{"compound": "Nb2NiSe6", "space_group": "P-3m1", "method": "vdW-DF-cx", "volumetric mass density [g/cm3]": 6.68, "ΔE vs. competing phases [meV per atom]": 15, "total DOS at the Fermi energy [per eV per atom]": 0.63}
{"compound": "Al2B8Mg3O", "space_group": "R-3m", "method": "DFT-r2SCAN", "formation energy [eV atom⁻¹]": -0.57}